- parallel bilayer of WSi2N4 on MoSi2N4 midway between AbBcBbA BcCaCcB and AbBcBbA CaAbAaC stacking, stacking notation starts at the bottom, capitals mark anions, common in-plane lattice imposed on the layers: optB86b-vdW (remark: not checked against measurements; sensitive to the choice of valence shells) energy relative to AbBcBbA BcCaCcB stacking 11.67 meV per unit cell, perpendicular distance between facing atomic planes of neighbouring layers 3.070 Å